Computed values

zinc-blende AsB, chlorine replacing arsenic, +2 charge state, 1 × 10²⁰ defects per cm³, excluding phonon scattering by free carriers
functional: r2SCAN + T-matrix and Boltzmann transport
remark: this method missed its lab check on dopants that give free carriers; rough, as an atom is too loosely held to be harmonic
κ_L (300 K, boundary MFP 20 nm): 17.9 W/m-K
κ_L (300 K, boundary MFP 100 nm): 42.7 W/m-K
κ_L (300 K, boundary MFP 1000 nm): 66.2 W/m-K

GaInO4Zn (R3m), cobalt replacing zinc, orientationally averaged, ordered configuration, 1×10²⁰ cm⁻³ defects in the +1 charge state with 4 unpaired electrons each, without scattering by free carriers
functional: r2SCAN + T-matrix and Boltzmann transport
remark: this method missed its lab check on dopants that give free carriers; the defect's scattering is probably a little low; leaves out scattering by the defect's spin or reorientation; the change in the bonds probably reaches beyond the atoms calculated; the real, disordered material conducts heat much less well
κ_L (300 K, boundary MFP 20 nm): 5.39 W/m-K
κ_L (300 K, boundary MFP 100 nm): 9.48 W/m-K
κ_L (300 K, boundary MFP 1000 nm): 15.9 W/m-K

zinc-blende CSi, iron replacing silicon, defect conc. 1E20/cm3, q = +2, 2 unpaired e⁻, excl. free-carrier scattering
functional: r2SCAN + T-matrix and Boltzmann transport
remark: this method missed its lab check on dopants that give free carriers; leaves out scattering by the defect's spin or reorientation; may not be converged in the phonon mesh
κ_lat at 300 K with the defects modeled as pure mass disorder: 323 W/m-K

zinc-blende SeZn (F-43m), boron replacing selenium, defect conc. 1E20/cm3, q = -1, 2 unpaired e⁻, excl. free-carrier scattering
functional: r2SCAN + T-matrix and Boltzmann transport
remark: this method missed its lab check on dopants that give free carriers; leaves out scattering by the defect's spin or reorientation
κ_lat at 300 K with the defects modeled as pure mass disorder: 16.5 W/m-K

zinc-blende AlP (F-43m), interstitial Zn, charge +2, no free-carrier scattering
functional: HSE06 (partly with r2SCAN force constants) + T-matrix and Boltzmann transport
remark: the same calculation in r2SCAN missed its lab check on dopants that give free carriers; the defect's scattering is probably a little low
κ_ph (T = 300 K, n_def = 1 × 10¹⁷ cm⁻³): 105 W/m-K
lattice thermal conductivity at 300 K for a defect concentration of 1 × 10¹⁸ cm⁻³: 103 W/m-K
phonon thermal conductivity at 300 K and a defect density of 1 × 10¹⁹ cm⁻³: 85.3 W/m-K
κ_ph (T = 300 K, N_def = 1 × 10²⁰ cm⁻³): 43.6 W/m-K
lattice thermal conductivity at 300 K for a defect concentration of 1 × 10²¹ cm⁻³: 16.1 W/m-K